Computed values

Task: estimate the DD-PBE0 result for zirconium trisulfide (ZrS3) (P21/m, No. 11).
Answer: theoretical maximum gap around the Fermi energy 1.995 eV and theoretical energy of the lowest unoccupied state relative to the highest occupied state 1.995 eV
When it is measured, the optical gap is 2.17 eV (monoclinic, single crystal, optical transmission).